r²SCAN predicts that monoclinic K₃BP₂ (No. 15) has a κ_lat along the a axis at room temperature from the phonon Boltzmann equation in r2SCAN of 1.06 W/(m K), a component of the lattice thermal conductivity tensor along b at room temperature (DFT-r2SCAN, BTE) of 0.74 W/(m K), a κ_L,c(300 K) from DFT (r2SCAN) + phonon BTE of 1.13 W/(m K), a phonon MFP at 50% of cumulative κ_L at room temperature from the Boltzmann transport equation with r2SCAN of 9.2 nm, an average lattice thermal conductivity κ_L at room temperature without isotope scattering (Boltzmann transport equation, r2SCAN) of 0.95 W/(m K) and a r2SCAN BTE 4ph share of heat-carrying phonon scattering at room temperature of 19.1 %. r2SCAN+rVV10 gives tetragonal ordered AlSb₀.₅As₀.₅ (No. 115) a κ_lat along the a axis at room temperature from the phonon Boltzmann equation in r2SCAN of 54.32 W/(m K), a component of the lattice thermal conductivity tensor along b at room temperature (DFT-r2SCAN, BTE) of 54.32 W/(m K), a κ_L,c(300 K) from DFT (r2SCAN) + phonon BTE of 44.38 W/(m K), a phonon MFP at 50% of cumulative κ_L at room temperature from the Boltzmann transport equation with r2SCAN of 273.9 nm, an average lattice thermal conductivity κ_L at room temperature without isotope scattering (Boltzmann transport equation, r2SCAN) of 52.18 W/(m K) and a r2SCAN BTE 4ph share of heat-carrying phonon scattering at room temperature of 17.0 %. r²SCAN predicts that monoclinic MoY₂O₆ has a κ_lat along the a axis at room temperature from the phonon Boltzmann equation in r2SCAN of 2.81 W/(m K), a component of the lattice thermal conductivity tensor along b at room temperature (DFT-r2SCAN, BTE) of 2.54 W/(m K), a κ_L,c(300 K) from DFT (r2SCAN) + phonon BTE of 3.46 W/(m K), a phonon MFP at 50% of cumulative κ_L at room temperature from the Boltzmann transport equation with r2SCAN of 20.3 nm, an average lattice thermal conductivity κ_L at room temperature without isotope scattering (Boltzmann transport equation, r2SCAN) of 3.01 W/(m K) and a r2SCAN BTE 4ph share of heat-carrying phonon scattering at room temperature of 5.3 %. r2SCAN+rVV10 predicts that tetragonal SnHgRb₂Te₄ (No. 121) has a κ_lat along the a axis at room temperature from the phonon Boltzmann equation in r2SCAN of 0.53 W/(m K), a component of the lattice thermal conductivity tensor along b at room temperature (DFT-r2SCAN, BTE) of 0.53 W/(m K), a κ_L,c(300 K) from DFT (r2SCAN) + phonon BTE of 0.95 W/(m K), a phonon MFP at 50% of cumulative κ_L at room temperature from the Boltzmann transport equation with r2SCAN of 14.7 nm, an average lattice thermal conductivity κ_L at room temperature without isotope scattering (Boltzmann transport equation, r2SCAN) of 0.68 W/(m K) and a r2SCAN BTE 4ph share of heat-carrying phonon scattering at room temperature of 12.1 %. r²SCAN predicts that ZrSiO4 (I41/amd) has a κ_lat along the a axis at room temperature from the phonon Boltzmann equation in r2SCAN of 20.19 W/(m K), a component of the lattice thermal conductivity tensor along b at room temperature (DFT-r2SCAN, BTE) of 20.19 W/(m K), a κ_L,c(300 K) from DFT (r2SCAN) + phonon BTE of 24.08 W/(m K), a phonon MFP at 50% of cumulative κ_L at room temperature from the Boltzmann transport equation with r2SCAN of 54.2 nm, an average lattice thermal conductivity κ_L at room temperature without isotope scattering (Boltzmann transport equation, r2SCAN) of 21.90 W/(m K) and a r2SCAN BTE 4ph share of heat-carrying phonon scattering at room temperature of 3.8 %. When it is measured, the thermal conductivity is 0.0401 W/(cm K), or 4.01 W/(m K) (zircon, single crystal, in the basal plane, 318.7 K, natural crystal with some impurity) and the thermal conductivity is 4.8 W/(m K) (zircon, along c, 298 K). r²SCAN gives tetragonal SnCdAg₂Te₄ (No. 121) a κ_lat along the a axis at room temperature from the phonon Boltzmann equation in r2SCAN of 1.34 W/(m K), a component of the lattice thermal conductivity tensor along b at room temperature (DFT-r2SCAN, BTE) of 1.34 W/(m K), a κ_L,c(300 K) from DFT (r2SCAN) + phonon BTE of 1.16 W/(m K), a phonon MFP at 50% of cumulative κ_L at room temperature from the Boltzmann transport equation with r2SCAN of 52.3 nm, an average lattice thermal conductivity κ_L at room temperature without isotope scattering (Boltzmann transport equation, r2SCAN) of 1.28 W/(m K) and a r2SCAN BTE 4ph share of heat-carrying phonon scattering at room temperature of 33.2 %. r²SCAN predicts that 2H delafossite copper(I) aluminate has a κ_lat along the a axis at room temperature from the phonon Boltzmann equation in r2SCAN of 55.53 W/(m K), a component of the lattice thermal conductivity tensor along b at room temperature (DFT-r2SCAN, BTE) of 55.53 W/(m K), a κ_L,c(300 K) from DFT (r2SCAN) + phonon BTE of 80.00 W/(m K), a phonon MFP at 50% of cumulative κ_L at room temperature from the Boltzmann transport equation with r2SCAN of 75.0 nm, an average lattice thermal conductivity κ_L at room temperature without isotope scattering (Boltzmann transport equation, r2SCAN) of 64.66 W/(m K) and a r2SCAN BTE 4ph share of heat-carrying phonon scattering at room temperature of 7.0 %. Experiment gives CuAlO2 (delafossite, R-3m) a thermal conductivity of 3.5 W/(m K) (298 K) and a thermal conductivity of 3.5 W/(m K) (298 K, bulk material). r²SCAN gives tetragonal Ga₂Sc₂La₂O (No. 139) (remark: without scattering by electrons; metallic, and in good metals electrons carry most of the heat; the lattice part leaves out scattering by electrons, so may be too high) a κ_lat along the a axis at room temperature from the phonon Boltzmann equation in r2SCAN of 8.52 W/(m K), a component of the lattice thermal conductivity tensor along b at room temperature (DFT-r2SCAN, BTE) of 8.52 W/(m K), a κ_L,c(300 K) from DFT (r2SCAN) + phonon BTE of 3.64 W/(m K), an average lattice thermal conductivity κ_L at room temperature without isotope scattering (Boltzmann transport equation, r2SCAN) of 6.91 W/(m K) and a maximum directional lattice thermal conductivity at room temperature from the Boltzmann transport equation with r2SCAN of 8.52 W/(m K).